According to transition-state theory on rev-vdW-DF2//r2SCAN+rVV10, the reaction Mo(MeCp)(CO)2(NO) → Mo(CO)2(NO)* + MeCp* (Mo(MeCp)(CO)2(NO) = dicarbonyl(methylcyclopentadienyl)(nitrosyl)molybdenum) on OH-terminated a-MoO$_3$ (4.1 OH/nm²) as a model for molybdenum native oxide (1.46 nm² surface unit cell, gas-phase pressure of 10 Pa) (remark: this method missed its lab check on sticking probabilities; a lower path may exist; a structure isn't fully relaxed; one patch of a glass that a learned potential made; the saddle may be that of another motion; with estimated vibrations) has a base-10 logarithm of the unimolecular rate constant from the adsorbed state in s⁻¹ at 250 °C of -10.4.

According to transition-state theory on HSE06-D3(BJ)//r2SCAN+rVV10, the reaction N-H* + Hf(NMe2)4 → N-Hf(NMe2)3* + HNMe2 (Hf(NMe2)4 = tetrakis(dimethylamido)hafnium) at a full inhibitor layer of (3-aminopropyl)triethoxysilane (bound by APTES → SiC9H22NO3* + H*; 1.7 per nm²) on NH$_2$/NH-terminated amorphous Si$_3$N$_4$ (4.3 NH$_2$/nm², 4.3 NH/nm²) (1.16 nm² surface unit cell, gas-phase pressure of 10 Pa) (remark: not checked against measurements; an unconfirmed saddle; its edge-sharing tetrahedra may be unusually reactive; one patch of a glass that a learned potential made; the reference layer relaxed to a lower form; the slab has a lower form; with estimated vibrations) has a base-10 logarithm of the unimolecular rate constant from the adsorbed state in s⁻¹ at 250 °C of 5.0.

According to transition-state theory on optB88-vdW//r2SCAN+rVV10, the reaction Ta(NtBu)(NMe2)3 → Ta(NtBu)(NMe2)2* + NMe2* (Ta(NtBu)(NMe2)3 = (tert-butylimido)tris(dimethylamido)tantalum) at a full inhibitor layer of butanethiol (bound by BuSH → C4H9S* + ½ H2; 6.1 per nm²), less one molecule per cell, on clean (110) facet of W (1.48 nm² surface unit cell, gas-phase pressure of 10 Pa) (remark: not checked against measurements; from a constrained structure, not a true saddle; the reference layer relaxed to a lower form; with estimated vibrations) has a base-10 logarithm of the unimolecular rate constant from the adsorbed state in s⁻¹ at 250 °C of -48.6.

According to transition-state theory on ωB97M-V//r2SCAN+rVV10, the reaction Mo(PhEt)(PhEt·H)* + H2 → MoH(PhEt)(PhEt·H)* + H* (with that H on an atom that held the fragment) on methylated amorphous SiO2 (a model of SiOCH), with 2.8 Si-CH3 and 1.4 OH per nm², carrying the product of O-H* + Mo(PhEt)2 → O-Mo(PhEt)(PhEt·H)* (1.45 nm² surface unit cell, gas-phase pressure of 10 Pa) (remark: not checked against measurements; a lower path may exist; one patch of a glass that a learned potential made; the precursor's own reaction is doubtful; the slab may have a lower form; with estimated vibrations) has a base-10 logarithm of the unimolecular rate constant from the adsorbed state in s⁻¹ at 250 °C of -2.8.

At the transition-state theory on optB88-vdW//r2SCAN+rVV10 level, the reaction Hf(NO3)4 → HfN4O12* (with its ring open) at a full inhibitor layer of butanethiol (bound by BuSH → C4H9S* + ½ H2; 5.7 per nm²), less one molecule per cell, on clean (0001) facet of Ru (1.57 nm² surface unit cell, gas-phase pressure of 10 Pa) (remark: not checked against measurements; from a constrained structure, not a true saddle; the adsorbed precursor is ionized, so this holds only at about one per cell; the inhibitors move aside, over an unknown barrier; the top may be a constrained point on the way into the layer; with estimated vibrations) shows a base-10 logarithm of the unimolecular rate constant from the adsorbed state in s⁻¹ at 250 °C of 11.9.

According to transition-state theory on rev-vdW-DF2//r2SCAN+rVV10, the reaction Mo(CO)6 → Mo(CO)5* + CO* at a full inhibitor layer of benzenethiol (bound by PhSH → C6H5S* + ½ H2; 2.8 per nm²) on bare TiN(100) (1.78 nm² cell, gas at 10 Pa) (remark: not checked against measurements; from a constrained structure, not a true saddle; its electronic state is in doubt; the inhibitors move aside, over an unknown barrier; with estimated vibrations) has a base-10 logarithm of the unimolecular rate constant from the adsorbed state in s⁻¹ at 250 °C of -3.1.

At the transition-state theory on rev-vdW-DF2//r2SCAN+rVV10 level, the reaction RuCp2 → Ru(C5H5)* + C5H5* (RuCp2 = bis(cyclopentadienyl)ruthenium) on Mo(110), with half a layer of O in threefold hollows (2×1) (1.12 nm² cell, gas at 10 Pa) (remark: this method missed its lab check on sticking probabilities; a higher saddle may lie on the way; with estimated vibrations) shows a base-10 logarithm of the unimolecular rate constant from the adsorbed state in s⁻¹ at 250 °C of 1.7.

At the transition-state theory on rev-vdW-DF2//r2SCAN+rVV10 level, the reaction MoO2Cl* + H2 → MoHOCl(OH)* on wurtzite CoO(0001) with 5.7 bridging OH per nm² (a model of cobalt's native oxide), carrying the product of MoO2Cl2 → MoO2Cl* + Cl* (1.40 nm² surface unit cell, gas-phase pressure of 10 Pa) (remark: not checked against measurements; other bonds change too; this method nearly closes the oxide's gap; with estimated vibrations) shows a base-10 logarithm of the unimolecular rate constant from the adsorbed state in s⁻¹ at 250 °C of -3.2.

According to transition-state theory on optB88-vdW//r2SCAN+rVV10, the reaction C10H23Si* + H2 → C10H24Si + H* at a full inhibitor layer of (dimethylamino)dimethyl(octyl)silane (bound by SiMe2(nOct)(NMe2) + H* → SiC10H23* + C2H7N; 2.7 per nm²) on amorphous Al2O3 with 7.2 OH per nm² (1.11 nm² cell, gas at 10 Pa) (remark: r2SCAN+rVV10 missed its lab check on layers' densities and losses; a lower path may exist; crowded by its periodic images; includes a surface proton's move; one patch of a glass that a learned potential made; other bonds change too; the slab has a lower form; with estimated vibrations) has a base-10 logarithm of the unimolecular rate constant from the adsorbed state in s⁻¹ at 250 °C of -11.8.

At the transition-state theory on HSE06-D3(BJ)//r2SCAN+rVV10 level, the reaction O-H* + HfCl4 → O-HfCl3* + HCl at a full inhibitor layer of (dimethylamino)trimethylsilane (bound by SiMe3(NMe2) + H* → SiC3H9* + C2H7N; 2.8 per nm²) on (0001)-oriented wurtzite ZnO with a hydroxyl-terminated surface carrying 5.6 bridged OH groups/nm² (1.44 nm² surface unit cell, gas-phase pressure of 10 Pa) (remark: not checked against measurements; a surface atom is drawn up, over an unknown barrier; from a constrained structure, not a true saddle; other bonds change too; the polar slab has an unscreened field; the top may be a constrained point on the way into the layer; with estimated vibrations) shows a base-10 logarithm of the unimolecular rate constant from the adsorbed state in s⁻¹ at 250 °C of 6.6.

At the transition-state theory on HSE06-D3(BJ)//r2SCAN+rVV10 level, the reaction InCp → In* + C5H5* (InCp = (cyclopentadienyl)indium) on OH-terminated amorphous HfO$_2$ (6.7 OH nm⁻²) (1.19 nm² surface unit cell, gas-phase pressure of 10 Pa) (remark: r2SCAN+rVV10 missed its lab check on sticking probabilities; one patch of a glass that a learned potential made; with estimated vibrations) shows a base-10 logarithm of the unimolecular rate constant from the adsorbed state in s⁻¹ at 250 °C of 6.8.

According to transition-state theory on optB88-vdW//r2SCAN+rVV10, the reaction [CH3S]* + Ru(tmm)(CO)3 → [CH3S]Ru(tmm)(CO)2* + CO (Ru(tmm)(CO)3 = tricarbonyl(trimethylenemethane)ruthenium) at a full inhibitor layer of methanethiol (bound by MeSH → CH3S* + ½ H2; 6.1 per nm²), less one molecule per cell, on clean (111) facet of Cu (1.48 nm² surface unit cell, gas-phase pressure of 10 Pa) (remark: not checked against measurements; an unconfirmed saddle; with estimated vibrations) has a base-10 logarithm of the unimolecular rate constant from the adsorbed state in s⁻¹ at 250 °C of -4.6 and a log10 of the reaction probability at 250 °C of -14.3.